When an I atom (bonded to Ta of the surface) of reacted SiH2I2 (split into H2ISi (on Ta) and I (on Ta)) on clean, distorted cubic TaN(100) surface (surface concentration Γ = 0.65 nm⁻²) is calculated with RPBE ΔSCF on r²SCAN+rVV10 geometries (remark: not checked against measurements; the thin slab distorts; the surface is metastable, as it has a lower form; the slab is probably too thin, so it may be 0.4 eV off; other products may be lower), the core-level I 3d5/2 binding-energy shift (relative to I bonded to Si in gaseous SiH2I2, after adding the adsorbate-free surface's work function) is -3.84 eV.
When Ge-F cleavage by H2O(l) in Ge(OH)3-F (associative reaction in pure water with 3 more waters included explicitly) is calculated with LC-ωPBE-D3(BJ)/SMD//B3LYP-D4 (remark: this method missed its lab check), the Gibbs energy of the reactant complex relative to the separated reactants (25 °C) is 14.8 kJ/mol, the Gibbs energy of the first transition state relative to the separated reactants (Ge-O forms, 25 °C) is 24.5 kJ/mol, the Gibbs energy of the first intermediate relative to the separated reactants (adduct, 25 °C) is 3.1 kJ/mol, the Gibbs energy of the second intermediate relative to the separated reactants (adduct, 25 °C) is 19.1 kJ/mol, the Gibbs energy of the third transition state relative to the separated reactants (Ge-F breaks, 25 °C) is 41.8 kJ/mol and the Gibbs energy of the product complex relative to the separated reactants (25 °C) is 20.6 kJ/mol.
When the reaction SiMe2(NMe2)2 → SiMe2(NMe2)* + NMe2* (SiMe2(NMe2)2 = bis(dimethylamino)dimethylsilane) on non-crystalline TiO2 with 4.1 surface OH groups per square nanometer (A = 1.46 nm² per cell) is calculated with r²SCAN+rVV10 (remark: not checked against measurements; one patch of a glass that a learned potential made), the reaction energy (from the separated reactants to the adsorbed products, with the surface annealed) is -1.43 eV.
When the PtBr2(CO)⁺ + CO + 2e⁻ channel in electron ionization of gas-phase PtBr2(CO)2 is calculated with ωB97M-V//ωB97X-D3(BJ) (remark: not checked against measurements), the thermochemical threshold energy at 0 K is 11.16 eV.